Compound  System  Theory  Remark  Result
amorphous InGaZnO4  O atom (neighbours Ga at 1.82 Å (which has 4 O), Ga at 1.86 Å (4 O), In at 2.06 Å (6 O)), defect-free quenched configuration #3, spectral broadening 1 eV, measured ZnO peak used as the energy calibration standard  r²SCAN with a full core hole  not checked against measurements; a learned potential made the glass  peak cross-section of the O K-edge absorption (1st of 2 peaks) 1.15 Mb; peak cross-section of the O K-edge absorption (2nd of 2 peaks) 0.39 Mb
amorphous mixed oxide of indium, gallium and zinc in the atomic proportions 1:2:1  O atom (neighbours Ga at 1.84 Å (which has 4 O), Ga at 1.85 Å (4 O), Zn at 1.99 Å (4 O)), defect-free quenched configuration #1, spectral broadening 1 eV, measured ZnO peak used as the energy calibration standard  LAK with a full core hole on r²SCAN geometries  not checked against measurements; a learned potential made the glass  peak cross-section of the O K-edge absorption (1st of 4 peaks) 1.21 Mb; peak cross-section of the O K-edge absorption (2nd of 4 peaks) 1.12 Mb; peak cross-section of the O K-edge absorption (3rd of 4 peaks) 0.34 Mb; peak cross-section of the O K-edge absorption (4th of 4 peaks) 0.38 Mb
amorphous In-Ga-Zn oxide (In:Ga:Zn = 1:3:2)  O atom (of a hydroxyl; neighbours Zn at 2.08 Å (which has 5 O), In at 2.27 Å (6 O), In at 2.32 Å (6 O); H at 0.971 Å; 0.97 Å from the defect) at interstitial H (charge +1; as a hydroxyl; nearest metals Zn at 2.4 Å, In at 2.5 Å, In at 2.8 Å, Ga at 2.9 Å and Zn at 2.9 Å), 1 eV broadening, energy scale calibrated to ZnO's measured peak  r²SCAN with a full core hole  not checked against measurements; a learned potential made the glass  peak cross-section of the O K-edge absorption (1st of 2 peaks) 1.31 Mb; peak cross-section of the O K-edge absorption (2nd of 2 peaks) 0.99 Mb
amorphous In-Ga-Zn oxide (In:Ga:Zn = 5:1:6)  mean spectrum of 8 random O atoms, defect-free, quenched sample 4, 1 eV broadening, energy scale calibrated to ZnO's measured peak  LAK with a full core hole on r²SCAN geometries  not checked against measurements; a learned potential made the glass  peak cross-section of the O K-edge absorption (1st of 2 peaks) 0.85 Mb; peak cross-section of the O K-edge absorption (2nd of 2 peaks) 0.86 Mb